DFT results

crystal & space group & functional & result \\
\hline
YGa3N4 & Pm-3m & SevenNet-0 (machine-learned potential) & G$_H$ 102.0 GPa; Young's modulus E in the Hill approximation 262.0 GPa; elastic stiffness constant C$_{11}$ 328.3 GPa; elastic stiffness constant C$_{12}$ 139.3 GPa; elastic stiffness constant C$_{44}$ 107.3 GPa; ν$_H$ 0.284 \\
NiW & R$\bar{3}$m & EAM (force field) & G$_H$ 29.98 GPa; Young's modulus E in the Hill approximation 83.78 GPa; elastic stiffness constant C$_{11}$ 220.6 GPa; elastic stiffness constant C$_{12}$ 114.3 GPa; elastic stiffness constant C$_{13}$ 80.31 GPa; elastic stiffness constant C$_{33}$ 233.0 GPa \\